First-principles data

We ran r2SCAN on a Ga atom (neighbours O at 1.82, 1.83 and 1.85 Å; H at 1.63 Å; nearest metal Zn at 2.70 Å; 1.63 Å from the defect) at an O vacancy holding two H (charge +2; as one H on metal and a hydroxyl; the missing O was bonded to 1 In, 1 Ga and 1 Zn; nearest metals Zn at 1.9 Å, Ga at 2.0 Å, In at 2.5 Å, Ga at 2.7 Å and Ga at 3.1 Å) in amorphous InGaZnO4 (remark: such values missed their lab check; a learned potential made the glass) and found that its ⁷¹Ga QCC (C_Q) is -13.0 MHz and its quadrupolar asymmetry parameter ηQ is 0.35.